Calculated properties

- antifluorite GeMg2 (Fm-3m): r²SCAN+rVV10 E_form -0.35 eV/atom [lab value: formation enthalpy -115.2 kJ/mol (cubic, 298 K)]
- Hf3Te (I-4): DFT-r2SCAN E_form -0.40 eV/atom
- GeMgO3 ilmenite: DFT-HSE06 E_form -2.20 eV/atom [lab value: GeMgO3 (phase not stated): formation enthalpy -1208.3 kJ/mol (298 K)]
- AlO3Sn (P-31m): DFT-r2SCAN E_form -2.37 eV/atom
- Br3InMg (P63/mmc): r²SCAN+rVV10 E_form -1.27 eV/atom
- AgPd3S4 (P42/m): r²SCAN+rVV10 E_form -0.36 eV/atom
- ordered Ba0.75Sr0.25O (Pm-3m): r²SCANh E_form -2.77 eV/atom
- La2N3Si (Cmce): HSEsol E_form -1.48 eV/atom
- BiNiIO6 (P-31c): DFT-r2SCAN E_form -0.85 eV/atom
- Ho2O2(SO4) (C2/c): DFT-r2SCAN E_form -2.97 eV/atom
- Ti4V3 (R-3m): DFT-r2SCAN E_form 0.01 eV/atom
- Ba3InN (P4/mbm): DFT-r2SCAN E_form -0.52 eV/atom
- Ge2AsTe3 (Immm): r²SCAN+rVV10 E_form 0.06 eV/atom
- RbCu2TaTe4 (Ama2): r²SCAN+rVV10 E_form -0.53 eV/atom
- Au2Sc7Te2 (Imm2): DFT-r2SCAN E_form -0.86 eV/atom
- NaGeTaO5 (C2/c): r²SCAN+rVV10 E_form -2.54 eV/atom
- Mg2Ga2Te5 (P-3m1): r²SCAN+rVV10 E_form -0.65 eV/atom
- I3TeTl (P1): r²SCAN+rVV10 E_form -0.32 eV/atom
- CNTi4 (Imma): DFT-r2SCAN E_form -1.08 eV/atom
- 3R-CaGe2 (R-3m): DFT-r2SCAN E_form -0.56 eV/atom
- Er6Ni2Sn (Immm): DFT-r2SCAN E_form -0.45 eV/atom
- BaO8P2Sr2 (R-3m): DFT-HSE06 E_form -3.00 eV/atom
- GaMnO5Sr2 (Ima2): DFT-r2SCAN E_form -2.62 eV/atom
- Ca2O4Zr (P4122): r²SCANh E_form -3.47 eV/atom